Calculated properties

Within OFR2, a phosphorus-for-bismuth substitution (P_Bi) in trigonal Hf₆VBi₂ (P31m) (1-in-6 replacement) is found to have a D(E) averaged from about 0.4 eV below to about 0.4 eV above EF of 0.779 states/eV per atom.